Computed values

O vacancy with added H near the interface of SiO2 on the polar faces of 4H-SiC (model 3), d = 0.8 Å into a-SiO2 from interface 1, 4H-SiC(0001) Si face / a-SiO2 by r²SCAN (remark: one site in one model; its depth differs with its charge; the same calculation in HSE06 missed its lab check) => ε(+1/0) − E_VBM, 4H-SiC 1.39 eV, ε(0/-1) − E_VBM, 4H-SiC 2.47 eV
O at an interstitial site near the interface between (0001)-oriented 4H-SiC and its Al2O3 overlayer, depth 5.0 Å into 4H-SiC measured from interface 2, the (000-1) C face of 4H-SiC facing Al2O3, 1 C and 2 Si bonding partners at charge +2, 3 Si at charge -2 by TASK (remark: one site in one model; involves a charge that breaks a bond of the interface's own; the same calculation in HSE06 missed its lab check) => ε(0/-1) − E_VBM, 4H-SiC 1.95 eV, ε(-1/-2) − E_VBM, 4H-SiC 2.70 eV